{"compound": "β-trisilicon tetranitride", "system": "phosphorus on the nitrogen site (P_N), on N bonded to 3 Si at 1.74 Å on average, magnetization 1 μB per cell at charge -1 and 0 μB per cell at charge -2, not the lowest-energy form at charge -2", "method": "r²SCAN + one-dimensional multiphonon theory with HSE06 coupling", "remark": "one charge is never the lowest (negative U); from an extrapolated curve; other routes probably dominate; such values missed their lab check badly, and real capture can be far faster", "direct multiphonon capture cross-section at 300 K (hole capture at charge -2) [cm²]": 8.7e-23}
{"compound": "4H-SiC", "space_group": "P63mc", "system": "S on Si's site, on the quasi-cubic site of Si, net spin 1 μB at charge -1 and 0 μB at charge -2", "method": "DD-r²SCAN + one-dimensional multiphonon theory with HSE06 coupling", "remark": "such values missed their lab check badly, and real capture can be far faster", "direct multiphonon capture cross-section at 300 K (electron capture at charge -1) [cm²]": 7.2e-17}
{"compound": "diamond cubic Si", "space_group": "Fd-3m", "system": "interstitial Zr, net spin 3 μB at charge +1 and 2 μB at charge 0", "method": "DD-r²SCAN + one-dimensional multiphonon theory with HSE06 coupling", "remark": "the spin is unsure; from an extrapolated curve; other routes probably dominate; such values missed their lab check badly, and real capture can be far faster", "direct multiphonon capture cross-section at 300 K (electron capture at charge +1) [cm²]": 6.2e-16}
{"compound": "monoclinic hafnium dioxide", "system": "oxygen vacancy (V_O), O site with Hf coordination number 4 and average bond distance 2.20 Å, supercell moment 0 μB for charge 0, 1 μB for charge -1", "method": "DD-r²SCAN + one-dimensional multiphonon theory with HSE06 coupling", "remark": "such values missed their lab check badly, and real capture can be far faster", "direct multiphonon capture cross-section at 300 K (electron capture at charge 0) [cm²]": 1.2e-14}
{"compound": "wurtzite gallium mononitride", "system": "niobium on the gallium site (Nb_Ga), net magnetization 1 μB (q = +1), 2 μB (q = 0)", "method": "HSE06 + one-dimensional multiphonon theory", "remark": "other routes probably dominate; such values missed their lab check badly, and real capture can be far faster", "direct multiphonon capture cross-section at 300 K (electron capture at charge +1) [cm²]": 2.4e-17, "direct multiphonon capture cross-section at 150 K (electron capture at charge +1) [cm²]": 2.5e-17, "direct multiphonon capture cross-section at 450 K (electron capture at charge +1) [cm²]": 2.5e-17, "direct multiphonon capture coefficient at 300 K (electron capture at charge +1) [cm³/s]": 6.2e-10, "activation energy of the capture cross-section near 300 K (electron capture at charge +1) [eV]": 0.00}
{"compound": "alpha-Al2O3", "space_group": "R-3c", "system": "Sb on Al's site, net spin 1 μB at charge +1 and 0 μB at charge 0", "method": "r²SCAN + one-dimensional multiphonon theory with HSE06 coupling", "remark": "one charge is never the lowest (negative U); such values missed their lab check badly, and real capture can be far faster", "direct multiphonon capture cross-section at 300 K (hole capture at charge 0) [cm²]": 2.5e-21}
{"compound": "indium gallium zinc oxide", "space_group": "P2/m, monoclinic", "system": "complex of the gallium vacancy and the hydrogen interstitial (V_Ga–Hᵢ), ordered cation arrangement, net magnetization 0 μB (q = 0), 1 μB (q = -1), local-minimum rather than ground-state structure for q = 0", "method": "DD-r²SCAN + one-dimensional multiphonon theory with HSE06 coupling", "remark": "one charge is never the lowest (negative U); a lower electronic state was found; the carrier changes its orbital on the way; other routes probably dominate; such values missed their lab check badly, and real capture can be far faster", "direct multiphonon capture cross-section at 300 K (hole capture at charge -1) [cm²]": 2.1e-18}
{"compound": "monoclinic zirconium oxide", "space_group": "P2₁/c, monoclinic", "system": "osmium on the zirconium site (Os_Zr), net magnetization 1 μB (q = +3), 2 μB (q = +2)", "method": "HISS + one-dimensional multiphonon theory with HSE06 coupling", "remark": "the host also self-traps holes; other routes probably dominate; the repulsion is overstated; such values missed their lab check badly, and real capture can be far faster", "direct multiphonon capture cross-section at 300 K (hole capture at charge +2) [cm²]": 1.6e-21}
{"compound": "α-quartz silicon(IV) oxide", "system": "bromine on the oxygen site (Br_O), net magnetization 1 μB (q = 0), 0 μB (q = -1)", "method": "DD-r²SCAN + one-dimensional multiphonon theory with HSE06 coupling", "remark": "near or past the s-wave limit, so it only shows fast capture; such values missed their lab check badly, and real capture can be far faster", "direct multiphonon capture cross-section at 300 K (electron capture at charge 0) [cm²]": 2.4e-15}